We ran r2SCAN on KNiPS4 (space group P42/mnm, no. 136) (+3% biaxial strain in the (001) plane) (remark: doubtful) and found that its hole mass (harmonic mean over directions) is 4.494 m_e.
We ran rVV10 on Mo4S3Te5 (space group Cm) and found that its hole mass (harmonic mean over directions) is 1.913 m_e.
We ran optB88-vdW on chalcopyrite-type LiPN2 (-1.5% biaxial strain in the (001) plane, other dimensions held) and found that its hole mass (harmonic mean over directions) is 1.317 m_e, its energy relative to the unstrained cell is 4.259 meV/atom and its mean in-plane stress, positive in tension is -4.723 GPa.
When Al3AsSb2 (space group Imm2, no. 44) is calculated with PBEsol, the hole mass (harmonic mean over directions) is 0.192 m_e, the shear modulus (Hill average) is 31.61 GPa, the Young's modulus (Hill average) is 80.43 GPa, the Poisson's ratio (Hill average) is 0.273 and the Vickers hardness (empirical estimate) is 4.772 GPa.
When GeSiO4 (space group I41md, no. 109) (+2.25% uniaxial strain along [001]) is calculated with PBEsol, the hole mass (harmonic mean over directions) is 1.214 m_e, the energy relative to the unstrained cell is 6.376 meV/atom and the uniaxial stress, positive in tension is 10.60 GPa.
When rock-salt RbBr (at 2 GPa) is calculated with PBE+SOC, the hole mass (harmonic mean over directions) is 1.219 m_e.
We ran r2SCAN on TiO2 (space group Fm-3m) (on the lattice of ZrO2) and found that its hole mass (harmonic mean over directions) is 0.574 m_e. When unstrained TiO2 (anatase, I41/amd) is measured, the hole mass is 0.8 m_e.
When a two-dimensional structure of Sc2Ge2Se5 (+1% biaxial strain in its plane) is calculated with LDA (remark: doubtful), the hole mass (harmonic mean over directions) is 0.403 m_e.
We ran GLLB-SC on HfZrS4 (space group P-4m2) and found that its hole mass (harmonic mean over directions) is 0.487 m_e.
When ScInS2Te (space group Imm2, no. 44) is calculated with PBE (remark: doubtful), the hole mass (harmonic mean over directions) is 3.232 m_e.
We ran PBEsol on Li2SbVO6 (space group R-3, no. 148) and found that its hole mass (harmonic mean over directions) is 1.838 m_e, its shear modulus (Hill average) is 99.27 GPa, its Young's modulus (Hill average) is 245.8 GPa, its elastic constant C11 is 282.6 GPa and its elastic constant C12 is 59.26 GPa.
We ran WC on Li2HfWO6 (space group P4/m, no. 83) (remark: doubtful) and found that its hole mass (harmonic mean over directions) is 1.815 m_e.